We ran optB86b-vdW on r2SCAN geometries on dissolved Au in Ti₂N (P4₂/mnm) (rich limits set by the pure elements or spontaneous vacancies, ignoring other compounds) (remark: not checked against measurements) and found that its equilibrium Ea for interstitial diffusion from the ground-state site, Ti-rich is 1.45 eV and its equilibrium Ea for interstitial diffusion from the ground-state site, N-rich is 3.40 eV. When W (Im3̄m) (under a constant hydrostatic pressure of 8 GPa, in shear on (112) along [-1-11], other stresses relaxed, stress and strain counted from the hydrostatic state) is calculated with r2SCAN meta-GGA, the frequency of the softest non-translational phonon mode in a small supercell under 17.5% shear strain (negative values denote imaginary modes) is 2.67 THz. We ran PW6B95-D3(BJ)//ωB97X-D3(BJ) on the gas-phase oxidative addition NbCp(CO)3 + Si2H6 → Nb(SiH3)2Cp(CO)3 (remark: the same calculation in ωB97M-V missed its lab check on activation energies) and found that its 298 K activation enthalpy for the singlet channel measured from the separated-reactant asymptote is -35.1 kJ/mol. We ran r2SCAN with HSE06 band edges on vanadium (V, which isn't a vacancy) on Ga's site in zinc-blende GaAs (F-43m) (in the growth that favours it most, with chemical potentials relative to the elements of -1.33 eV for V and -0.9 eV for Ga) (remark: a lower state may be missing; not checked against measurements) and found that its energy of formation for net charge +2 with the electron chemical potential at the VBM is 2.02 eV. We ran PBE0-D3(BJ)/SMD//B3LYP-D4 on the aqueous cleavage of the Si-O bond of Si(OSiH3)2(CH3)-OSiH3 (a cluster model of a low-k organosilicate) by water (helped by NH4⁺) (3 further explicit waters, etchant at 1 mol/L, associative path) (remark: this method missed its lab check; the change with temperature is unreliable) and found that its common logarithm of the transition-state theory (TST) rate per bond per second in 1 molar etchant at 80 °C is -5.9. We ran HSE06 on r2SCAN+rVV10 geometries on Pca2₁ ZrO₂ with 6.25% Gd on cation sites, compensated by vacancies on 1.56% of O sites ((001) film at -2% biaxial strain, one quasi-random Zr30Gd2O63 cell, uniform polarization reversal through the tetragonal structure) (remark: 4f levels left out) and found that its calculated E_gap (at the transition state) is 5.27 eV. When an inhibitor layer of CF3C2H4SH (bound by CF3C2H4SH → C3H4SF3* + ½ H2) on bare Ru(0001) (1.57 nm² cell, 0.6 molecules per nm²) is calculated with r2SCAN+rVV10, the work function φ is 5.08 eV. When Ga₂Cl₆ on the (101) face of low-cristobalite SiO₂ bearing 4.9 single silanol groups per nm² (coverage 0.61 per nm², intact) is calculated with r2SCAN+rVV10 (remark: partly dissociated, with a bond stretched by over 18%), the shortest bond from adsorbate Ga to surface O is 1.98 Å, the d_min(H···Cl) for O-H···Cl hydrogen bonds donated by the surface is 2.21 Å and the largest-magnitude change in Ga-Cl bond length on adsorption (signed) is 1.404 Å.